Calculated properties

- aqueous-phase scission of the germanium–oxygen bond in Ge(OGeH₃)₂(OH)-OGeH₃ (a molecular model for GeO₂) by HF, extra explicit waters: 3, etchant: 1 M, mechanism: associative: LC-ωPBE-D3(BJ)/SMD//B3LYP-D4 (remark: this method missed its lab check) Gibbs free energy barrier at 25 °C (largest rise from the reactants or any preceding minimum) 50.9 kJ/mol, log10 of the Eyring rate constant per bond (s⁻¹) at 25 °C and 1 M etchant 3.9
- aqueous-phase hydrolysis of the Si-O linkage by water in the Si(OSiH₃)F₂-OSiH₃ cluster representing SiO₂, in neat water with 6 additional explicit waters, associative route: ωB97M-V/SMD//B3LYP-D4 (remark: this method missed its lab check) Gibbs free energy barrier at 25 °C (largest rise from the reactants or any preceding minimum) 43.3 kJ/mol, lg(k/s⁻¹) per bond from Eyring theory in pure H2O at 25 °C 5.2
- 2HF-mediated cleavage of the Si–O bond in the SiO_xN_y cluster Si(NH₂)(OH)₂–OSiH₃ in aqueous solution, explicit solvation by 3 extra waters, 1 molar etchant in preassociated form, associative channel, distinct from the lowest channel identified: ωB97M-V/SMD//B3LYP-D4 (remark: this method missed its lab check) Gibbs free energy barrier at 25 °C (largest rise from the reactants or any preceding minimum) 41.9 kJ/mol
- aqueous cleavage of the Si-H bond of Si-H at a corner of a ten-atom cage cut from silicon and capped with H, as on a (111) face (a cluster model of silicon) by OH⁻ with N(CH3)4⁺, explicit solvation by 3 extra waters, 1 molar etchant in preassociated form, associative channel, distinct from the lowest channel identified: r2SCAN-D4/SMD//B3LYP-D4 (remark: this method missed its lab check) Gibbs free energy barrier at 25 °C (largest rise from the reactants or any preceding minimum) 77.4 kJ/mol
- breaking of the Si-N bond of the SiN_x model cluster Si(NH₂)₂F-N(SiH₃)₂ by the H₃PO₄/H₃O⁺ pair in water, explicit solvation by 3 extra waters, 1 molar etchant in preassociated form, associative channel: r2SCAN-D4/SMD//B3LYP-D4 (remark: this method missed its lab check; probably overstates the barrier, as another protonated group would leave first; ωB97M-V's Si-N barriers are far below those from measured etch rates) Gibbs free energy barrier at 25 °C (largest rise from the reactants or any preceding minimum) 19.2 kJ/mol, log10 of the pseudo-first-order Eyring rate constant per bond in s⁻¹ at 25 °C and 1 mol/L preassociated etchant 9.4
- Si-N bond scission by aqueous H₂SO₄ in Si(NHSiH₃)₃-NH₂ (a model cluster for Si3N4), explicit solvation by 3 extra waters, 1 molar etchant in preassociated form, associative channel, distinct from the lowest channel identified: ωB97M-V/C-PCM//B3LYP-D4 (remark: this method missed its lab check; rough, as a constrained structure stands in for a saddle; ωB97M-V's Si-N barriers are far below those from measured etch rates) Gibbs free energy barrier at 25 °C (largest rise from the reactants or any preceding minimum) 77.8 kJ/mol
- solution-phase oxidation by HO₂⁻ of the Si–Si linkage in SiH₂(SiH₃)–SiH₃ (a cluster mimicking silicon, with water as solvent), oxidation via a stepwise pathway, no additional explicit solvent water, etchant at 1 M: LC-ωPBE-D3(BJ)/SMD//B3LYP-D4 (remark: this method missed its lab check; with so few waters the barrier may be far off) Gibbs free energy barrier at 25 °C (largest rise from the reactants or any preceding minimum) 45.4 kJ/mol, log10 of the Eyring rate constant per bond (s⁻¹) at 25 °C and 1 M etchant 4.8
- the aqueous cleavage of the Si-Ge bond of SiH(OH)2-GeH3 (a cluster model of SiGe) by water (helped by H3PO4), 3 further explicit waters, etchant at 1 mol/L, an alternative to the lowest path found, associative path: ωB97M-V/C-PCM//B3LYP-D4 (remark: this method missed its lab check; ωB97M-V's barriers for Ge and SiGe are far above those from measured etch rates) Gibbs free energy barrier at 25 °C (largest rise from the reactants or any preceding minimum) 85.7 kJ/mol
- Si-C scission of SiF₃-CH₂Cl by HF₂⁻ in water, modelling a low-k film before or after plasma exposure, extra explicit waters: 3, etchant: 1 M, mechanism: associative: PBE0-D3(BJ)/SMD//B3LYP-D4 (remark: this method missed its lab check) Gibbs free energy barrier at 25 °C (largest rise from the reactants or any preceding minimum) 92.0 kJ/mol, log10 of the Eyring rate constant per bond (s⁻¹) at 25 °C and 1 M etchant -3.3
- aqueous wet-etch step in which water breaks the Si-Br bond of the post-halogen-etch silicon model cluster Si(SiH₃)₃-Br, associative path, 1 extra explicit water, pure water: PBE0-D3(BJ)/SMD//B3LYP-D4 (remark: this method missed its lab check; rough, as its top isn't a saddle) Gibbs free energy barrier at 25 °C (largest rise from the reactants or any preceding minimum) 70.7 kJ/mol, lg(k/s⁻¹) per bond from Eyring theory in pure H2O at 25 °C 0.4
- the aqueous cleavage of the W-O bond of WO2(OH)-OWO2OH (a cluster model of WO3) by HF, 6 further explicit waters, etchant at 1 mol/L, an alternative to the lowest path found, a path on which the metal first binds the new group: r2SCAN-D4/SMD//B3LYP-D4 (remark: this method missed its lab check; the vibrations don't confirm a saddle; the metal has fewer neighbors than in many solids, so may react far more easily than its film; the metal may hold too few waters; ωB97M-V's barriers on metals are below measured ones; forms with a further bridge, which can be much lower, were left out) Gibbs free energy barrier at 25 °C (largest rise from the reactants or any preceding minimum) 65.9 kJ/mol
- Si–N bond-breaking reaction between H₂PO₄⁻ and a cluster mimicking silicon nitride (Si(NHSiH₃)(NH₂)₂-NHSiH₃) under aqueous conditions, extra explicit waters: 3, etchant: 1 M, mechanism: associative: ωB97M-V/C-PCM//B3LYP-D4 (remark: this method missed its lab check; ωB97M-V's Si-N barriers are far below those from measured etch rates) Gibbs free energy barrier at 25 °C (largest rise from the reactants or any preceding minimum) 48.4 kJ/mol, log10 of the Eyring rate constant per bond (s⁻¹) at 25 °C and 1 M etchant 4.3
- the aqueous oxidation of the Si-Si bond of Si(SiH3)2F-SiH3 (a cluster model of silicon) by H2O2 with F⁻, 3 further explicit waters, etchant at 1 mol/L, its parts already together, multistep oxidation: LC-ωPBE-D3(BJ)/SMD//B3LYP-D4 (remark: this method missed its lab check) Gibbs free energy barrier at 25 °C (largest rise from the reactants or any preceding minimum) 66.0 kJ/mol, log10 of the pseudo-first-order Eyring rate constant per bond in s⁻¹ at 25 °C and 1 mol/L preassociated etchant 1.2
- the aqueous cleavage of the Ge-H bond of Ge(GeH3)(SiH3)2-H (a cluster model of SiGe) by water, 3 further explicit waters, in pure water, direct path with no adduct: ωB97M-V/C-PCM//B3LYP-D4 (remark: this method missed its lab check; ωB97M-V's barriers for Ge and SiGe are far above those from measured etch rates) Gibbs free energy barrier at 25 °C (largest rise from the reactants or any preceding minimum) 218.5 kJ/mol, lg(k/s⁻¹) per bond from Eyring theory in pure H2O at 25 °C -25.5
- Si–O bond cleavage in Si(C₂H₅)(CH₃)₂-OSiH₃ (silylated oxide or low-k film cluster model) by HF₂⁻ in aqueous solution, with 3 extra explicit water molecules and 1 M etchant, via a direct route with no adduct, other than the lowest route identified: ωB97M-V/C-PCM//B3LYP-D4 (remark: this method missed its lab check) Gibbs free energy barrier at 25 °C (largest rise from the reactants or any preceding minimum) 98.3 kJ/mol
- the aqueous cleavage of the Si-N bond of Si(NH2)(OH)2-NHSiH3 (a cluster model of silicon nitride) by water (helped by NH3), 3 further explicit waters, etchant at 1 mol/L, an alternative to the lowest path found, associative path: PBE0-D3(BJ)/SMD//B3LYP-D4 (remark: this method missed its lab check; ωB97M-V's Si-N barriers are far below those from measured etch rates) Gibbs free energy barrier at 25 °C (largest rise from the reactants or any preceding minimum) 49.7 kJ/mol
- hydrolysis of the Si–N bond in the silicon nitride cluster model SiF₃-NHSiH₃ by water in aqueous solution, in neat water with 4 additional explicit waters, associative route: r2SCAN-D4/SMD//B3LYP-D4 (remark: this method missed its lab check; rough, as its top isn't a saddle; ωB97M-V's Si-N barriers are far below those from measured etch rates) Gibbs free energy barrier at 25 °C (largest rise from the reactants or any preceding minimum) 20.7 kJ/mol, lg(k/s⁻¹) per bond from Eyring theory in pure H2O at 25 °C 9.2
- the aqueous cleavage of the Si-N bond of Si(NH2)(OH)2-NH2 (a cluster model of silicon nitride) by HF with HCl, 3 further explicit waters, etchant at 1 mol/L, its parts already together, a second alternative to the lowest path found, associative path: ωB97M-V/C-PCM//B3LYP-D4 (remark: this method missed its lab check; ωB97M-V's Si-N barriers are far below those from measured etch rates) Gibbs free energy barrier at 25 °C (largest rise from the reactants or any preceding minimum) 47.2 kJ/mol
- the aqueous cleavage of the Si-O bond of SiH(CH3)2-OSiH3 (a cluster model of a silylated oxide or low-k film) by water, 3 further explicit waters, in pure water, direct path with no adduct: ωB97M-V/SMD//B3LYP-D4 (remark: this method missed its lab check) Gibbs free energy barrier at 25 °C (largest rise from the reactants or any preceding minimum) 120.8 kJ/mol, lg(k/s⁻¹) per bond from Eyring theory in pure H2O at 25 °C -8.4
- hydrolytic Zr–N bond cleavage with H₃O⁺ in acidic aqueous solution (oxidised zirconium nitride surface modelled as a ZrF₃-NHZr(OH)₃ cluster), microsolvated by 3 additional H2O, c(etchant) = 1 mol/L, bond hydrolysis: ωB97M-V/SMD//B3LYP-D4 (remark: this method missed its lab check; the metal has fewer neighbors than in many solids, so may react far more easily than its film; the metal may hold too few waters; ωB97M-V's barriers on metals are below measured ones; forms with a further bridge, which can be much lower, were left out) Gibbs free energy barrier at 25 °C (largest rise from the reactants or any preceding minimum) 62.5 kJ/mol, log10 of the Eyring rate constant per bond (s⁻¹) at 25 °C and 1 M etchant 1.8
- the aqueous oxidation of the Si-H bond of SiH(SiH3)2-H (a cluster model of silicon) by H2O2, 4 further explicit waters, etchant at 1 mol/L, an alternative to the lowest path found, one-step oxidation: DLPNO-CCSD(T)/CBS//B3LYP-D4 plus ωB97M-V/SMD solvation (remark: this method missed its lab check) Gibbs free energy barrier at 25 °C (largest rise from the reactants or any preceding minimum) 152.3 kJ/mol
- breaking of the silicon–silicon bond in Si(OH)₃-Si(OH)₃ (a molecular model of silicon) by the HF₂⁻ ion in water, extra explicit waters: 3, etchant: 1 M, mechanism: associative: PBE0-D3(BJ)/SMD//B3LYP-D4 (remark: this method missed its lab check) Gibbs free energy barrier at 25 °C (largest rise from the reactants or any preceding minimum) 73.7 kJ/mol, log10 of the Eyring rate constant per bond (s⁻¹) at 25 °C and 1 M etchant -0.1
- aqueous-phase hydrolysis of the Sn-O linkage by water in the SnF₃-OSn(OH)₃ cluster representing SnO₂, extra explicit H2O: 3, medium: pure water, reaction: hydrolysis: LC-ωPBE-D3(BJ)/SMD//B3LYP-D4 (remark: this method missed its lab check; the metal has fewer neighbors than in many solids, so may react far more easily than its film; the metal may hold too few waters; ωB97M-V's barriers on metals are below measured ones; forms with a further bridge, which can be much lower, were left out) Gibbs free energy barrier at 25 °C (largest rise from the reactants or any preceding minimum) 68.3 kJ/mol, lg(k/s⁻¹) per bond from Eyring theory in pure H2O at 25 °C 0.8
- the aqueous cleavage of the Zr-O bond of Zr(OH)3-OZr(OH)3 (a cluster model of ZrO2) by F⁻, 6 further explicit waters, etchant at 1 mol/L, an alternative to the lowest path found, a path on which the metal first binds the new group: PBE0-D3(BJ)/SMD//B3LYP-D4 (remark: this method missed its lab check; the metal has fewer neighbors than in many solids, so may react far more easily than its film; the metal may hold too few waters; ωB97M-V's barriers on metals are below measured ones; forms with a further bridge, which can be much lower, were left out) Gibbs free energy barrier at 25 °C (largest rise from the reactants or any preceding minimum) 50.2 kJ/mol